LDA predicts that SrZrO₃ perovskite (1 Ca_Zr + 1 O vacancy per 8 f.u.) (lowest-energy config. found, stress = 0, SG P1, pseudocubic a ≤ b ≤ c, single domain, 0 K, const. strain) (remark: the same calculation in r2SCAN+rVV10 missed its lab check; a very soft mode makes the permittivity uncertain along one axis; the cell is polar, so this may be a frozen ferroelectric's response) has a smallest eigenvalue of the static dielectric tensor of 28.1, an intermediate principal component of the diagonalized static dielectric tensor of 32.6 and a maximum principal static relative permittivity of 46.6.
LDA predicts that perovskite SrZrO₃ doped with Bi and K on the Sr site (1 and 1 per 8 formula units, respectively) (lowest-energy configuration found, zero stress, space group Pm, pseudocubic axes a ≤ b ≤ c, single-domain response at 0 K and constant strain) (remark: the same calculation in r2SCAN+rVV10 missed its lab check; functionals give different space groups; the cell is polar, so this may be a frozen ferroelectric's response) has a smallest eigenvalue of the static dielectric tensor of 39.7, an intermediate principal component of the diagonalized static dielectric tensor of 41.2 and a maximum principal static relative permittivity of 49.8.
PBEsol predicts that perovskite BaZrO3 with 2 N for O and 1 O vacancy in 8 formula units (lowest arrangement found, stress-free, space group Pm, pseudocubic axes a ≤ b ≤ c, single domain at 0 K and fixed strain) (remark: the same calculation in r2SCAN+rVV10 missed its lab check; a very soft mode makes the permittivity uncertain along one axis; functionals disagree on whether it's polar; the cell is polar, so this may be a frozen ferroelectric's response; its symmetry isn't settled) has a smallest eigenvalue of the static dielectric tensor of 47.2, an intermediate principal component of the diagonalized static dielectric tensor of 51.4 and a lower bound on the highest principal static permittivity of 48.
LDA predicts that perovskite BaZrO3 with 2 Sc for Zr and 1 O vacancy in 8 formula units (lowest arrangement found, stress-free, space group Amm2, pseudocubic axes a ≤ b ≤ c, single domain at 0 K and fixed strain) (remark: the same calculation in r2SCAN+rVV10 missed its lab check; functionals disagree on whether it's polar; the cell is polar, so this may be a frozen ferroelectric's response) has a smallest eigenvalue of the static dielectric tensor of 35.9, an intermediate principal component of the diagonalized static dielectric tensor of 43.2 and a maximum principal static relative permittivity of 45.9.
LDA predicts that the 8-formula-unit perovskite SrZrO₃ cell containing 1 Zn and 2 Ta in place of Zr atoms (most stable configuration found, fully relaxed (zero stress), space group P1̄, a ≤ b ≤ c in pseudocubic setting, single domain, clamped, 0 K) (remark: the same calculation in r2SCAN+rVV10 missed its lab check) has a smallest eigenvalue of the static dielectric tensor of 32.1, an intermediate principal component of the diagonalized static dielectric tensor of 34.5 and a maximum principal static relative permittivity of 45.6.
r²SCAN+rVV10 with PBEsol's Born charges and ε∞ predicts that perovskite BaTiO3 with 1 Sc for Ti and 1 F for O in 8 formula units (lowest arrangement found, stress-free, space group Cm, pseudocubic axes a ≤ b ≤ c, single domain at 0 K and fixed strain) (remark: this method missed its lab check; the cell is polar, so this may be a frozen ferroelectric's response) has a smallest eigenvalue of the static dielectric tensor of 24.7, an intermediate principal component of the diagonalized static dielectric tensor of 47.2 and a maximum principal static relative permittivity of 57.9.
r²SCAN+rVV10 with PBEsol's Born charges and ε∞ predicts that a perovskite BaTiO₃/BaZrO₃ (111) superlattice (3 and 1 cation planes in turn, stress-free, space group Cm, pseudocubic axes a ≤ b ≤ c, single domain at 0 K and fixed strain) (remark: this method missed its lab check; functionals give different space groups; the cell is polar, so this may be a frozen ferroelectric's response) has a smallest eigenvalue of the static dielectric tensor of 48.3, an intermediate principal component of the diagonalized static dielectric tensor of 92.8 and a maximum principal static relative permittivity of 164.
r²SCAN+rVV10 with PBEsol's Born charges and ε∞ predicts that CaTiO₃ perovskite (2 Na_Ca + 1 O vacancy per 8 f.u.) (lowest-energy config. found, stress = 0, SG P1, pseudocubic a ≤ b ≤ c, single domain, 0 K, const. strain) (remark: this method missed its lab check; the perovskite cell's tilts and polarity may come from its cation order; the cell is polar, so this may be a frozen ferroelectric's response; its force constants are noisier than usual; r2SCAN+rVV10 overestimates undoped CaTiO3's permittivity) has a smallest eigenvalue of the static dielectric tensor of 54.5, an intermediate principal component of the diagonalized static dielectric tensor of 93.6 and a maximum principal static relative permittivity of 141.